Mo5B6 (Cmmm, orthorhombic), under biaxial strain of +3% in the (001) plane / PBEsol / distance from molybdenum to the furthest atom in its first coordination sphere 2.599 angstrom / out-of-plane strain ε_⊥ for the (001) orientation -2.046 %
Sn2WMoS8 (Pmm2), -1.5% biaxial strain in the (100) plane / rVV10 / V/N 21.2 Å3/atom
PtMn3 (Pm-3m, cubic), cell parameters taken from PtNi3 / PBEsol / net magnetic moment μ 0.42 μ_B/atom
HfW (Cmmm) / PBE (remark: without LO-TO splitting) / highest Γ-point phonon frequency 152 1/cm